Nb5Rh4Ir (P4/mmm) was studied in r2SCAN, where its average imaginary part of the interband relative permittivity (800–2500 nm) equals 24. K2NpSnO6 (Fm-3m) was studied in r2SCAN, where its effective mass of electrons equals 1.30 m₀. Cs6Br2ClF3 (C2/m) was studied in r2SCAN, where its r2SCAN-calculated gap in the absence of spin-orbit effects equals 5.15 eV. Within r2SCAN+U, GdBi3Cr4O12 (Pm) is found to have an abs(m_spin) on Gd (SOC) of 6.84 Bohr magnetons, an abs(m_spin) on Cr (SOC) of 2.39 Bohr magnetons and a total spin magnetic moment with spin-orbit coupling of 6.97 μB per formula unit. Ba2Ag2NiO2Se2 (I4/mmm) was studied in r2SCAN, where its average net Bader charge per Ag atom equals 0.25 e, its average net Bader charge per Ba atom equals 1.47 e, its average net Bader charge per Ni atom equals 1.11 e, its average net Bader charge per O atom equals -1.35 e and its average net Bader charge per Se atom equals -0.93 e. NaPr2IrO6 (P2_1/c) was studied in r2SCAN, where its number of 5d electrons per praseodymium atom in filled states equals 1.2, its mean energy of the filled praseodymium 5d states measured from the valence band edge equals -3.86 eV, its number of 5d electrons per iridium atom in filled states equals 6.3, its mean energy of the filled iridium 5d states measured from the valence band edge equals -4.56 eV, its number of 2p electrons per oxygen atom in filled states equals 4.9 and its mean energy of the filled oxygen 2p states measured from the valence band edge equals -3.43 eV. Within r2SCAN+U, CuInGaO4 (R3m) is found to have a nearest-neighbour bond length d(Ga–O) of 1.90 Å, a nearest-neighbour bond length d(Cu–O) of 1.93 Å and a nearest-neighbour bond length d(In–O) of 2.18 Å. Within r2SCAN+rVV10, SbSeCl (Pnma) is found to have a VB1–VB2 splitting of 0.00 eV. Within r2SCAN, Zr2AuN (Cmcm) is found to have a DOS at the Fermi level of 0.26 per eV per atom. Within r2SCAN, LaPd2SnP (P4/nmm) is found to have an average imaginary part of the interband relative permittivity (800–2500 nm) of 27. Zr2CoRhBi2 (Pm) was studied in r2SCAN, where its average net Bader charge per Zr atom equals 1.54 e, its average net Bader charge per Co atom equals -0.91 e, its average net Bader charge per Rh atom equals -1.31 e and its average net Bader charge per Bi atom equals -0.43 e. Within r2SCAN, La2Mg (I4/mmm) is found to have an interband ε_2 at 3 eV of 8.6 and an interband ε_2 at 5 eV of 3.3. Within r2SCAN, Sr2CdPtO6 (P2_1/c) is found to have a nearest-neighbour bond length d(Pt–O) of 1.95 Å, a nearest-neighbour bond length d(Cd–O) of 2.23 Å and a nearest-neighbour bond length d(Sr–O) of 2.48 Å. TaMnCoRu (F-43m) was studied in r2SCAN, where its atomic volume equals 14 A^3/atom. BaSnTe3 (C2/m) was studied in r2SCAN+rVV10, where its nearest-neighbour bond length d(Sn–Te) equals 2.73 Å and its nearest-neighbour bond length d(Ba–Te) equals 3.54 Å. Within r2SCAN, VFeNiPt (I-4m2) is found to have a volume dependence of the magnetic moment, ∂ln m/∂ln V of 1.40 and a hydrostatic bulk modulus of 196 GPa.